Simulation summary

1. GeH4 adsorbed on bare rutile TiO2(110), coverage 0.87 per nm², intact: rev-vdW-DF2//r2SCAN+rVV10 (remark: not checked against measurements; depends on the slab's thickness; at best metastable, as a reacted form is lower in r2SCAN+rVV10) binding energy to the surface (negative if bound) -0.39 eV
2. Si(OEt)4 adsorbed on bare Al(111), coverage 0.91 per nm², intact: vdW-DF2 (remark: the same calculation in r2SCAN+rVV10 missed its lab check) binding energy to the surface (negative if bound) -0.75 eV